r²SCAN+rVV10 run on Nb_4/NiAl(110) (clean surface), before reaction with the surface (remark: this method missed its lab check) finished: energy difference between heaped or upright and flat-lying structures (former minus latter) = 1.54 eV
r²SCAN+rVV10 run on a 5-atom Sb cluster on Al(111), unreacted with the surface (remark: this method missed its lab check) finished: energy difference between heaped or upright and flat-lying structures (former minus latter) = 0.39 eV
r²SCAN+rVV10 run on Re6 cluster on Ir(111), before reaction with the surface (remark: this method missed its lab check) finished: energy difference between heaped or upright and flat-lying structures (former minus latter) = 0.86 eV
r²SCAN+rVV10 run on Bi_6/ZrN(100) (clean surface), before reaction with the surface (remark: this method missed its lab check; the program warned about an electronic state; the flat form isn't level) finished: energy difference between heaped or upright and flat-lying structures (former minus latter) = 0.20 eV
PBEsol run on a 6-atom Sb cluster on bare β-Si3N4(0001), unreacted with the surface (remark: the same calculation in r2SCAN+rVV10 missed its lab check; a larger cell may hold a lower, longer shape; the surface is metastable, as it has a lower form; the flat form isn't level) finished: energy difference between heaped or upright and flat-lying structures (former minus latter) = 0.28 eV
RPBE run on Mn_4/RuAl(110) (clean surface), before reaction with the surface (remark: the same calculation in r2SCAN+rVV10 missed its lab check; a larger cell may hold a lower, longer shape) finished: energy difference between heaped or upright and flat-lying structures (former minus latter) = 1.53 eV
RPA@PBEsol//r²SCAN+rVV10 run on a 4-atom Mg cluster on monolayer h-BN, unreacted with the surface (remark: a larger cell may hold a lower, longer shape; not checked against measurements; its convergence wasn't tested) finished: energy difference between heaped or upright and flat-lying structures (former minus latter) = -0.49 eV
rev-vdW-DF2 run on Mg_6 on fully CH3-terminated Si(111) (one CH3 on each top Si atom), before reaction with the surface (remark: the same calculation in r2SCAN+rVV10 missed its lab check; a larger cell may hold a lower, longer shape; the heaped form may be barely stable, or a saddle) finished: energy difference between heaped or upright and flat-lying structures (former minus latter) = -0.18 eV